Simulation summary

r2SCAN+D4 gives zinc-blende copper(I) chloride (space group F-43m) an ω<sub>max</sub>(Γ) with LO-TO splitting of 200 cm^-1 and an ω<sub>LO</sub>(Γ) of 200 cm^-1. In the lab, CuCl (F-43m) shows a zone-centre LO phonon of 212 cm⁻¹ (zinc blende, 190 K, Raman).

HSE06 gives zinc-blende silicon carbide a computed energy gap of 2.22 eV. In the lab, it shows a band gap of 2.36 eV (3C, 298 K).